Computed values

Calculations on Cd₄SSe₂Te in Pmm2, No. 25 (P = 2 GPa) with DFT-LDA yield a theoretical energy band gap of 0.2 eV.

With vdW-DF-C09, we obtain for CuMg3O4 in R-3m (on the lattice of CdMg3O4) a theoretical energy band gap of 0.0 eV.

Calculations on SnWO5 in C2 (+2% uniaxial strain along [010]) with GW (G0W0@HSE06) yield a theoretical energy band gap of 4.4 eV.

Calculations on In₂ZnTi in P4/mmm, No. 123 with LDA (VWN) yield a theoretical energy band gap of 0.0 eV.